First-principles data

According to r²SCAN, a Ga atom (with a share of the trapped electrons; neighbours O at 1.86, 1.91 and 1.91 Å; nearest metal Zn at 2.49 Å; 1.87 Å from the defect) at an O vacancy (charge 0; the missing O was bonded to 1 Ga and 2 Zn; nearest metals Zn at 1.7 Å, Ga at 1.9 Å, Zn at 2.5 Å, Zn at 3.3 Å and Ga at 3.8 Å) in a-InGaZnO4 (low density, 5.53 g/cc) (remark: not checked against measurements; a learned potential made the glass; it may ionize in a larger cell; with the core hole its sign may differ) has a Ga 1s binding energy shift in the initial-state approximation, relative to the Ga mean in the pristine film of -0.61 eV and an initial-state Ga 1s core-level binding energy shift relative to the same atom in the defect-free structure of 0.06 eV.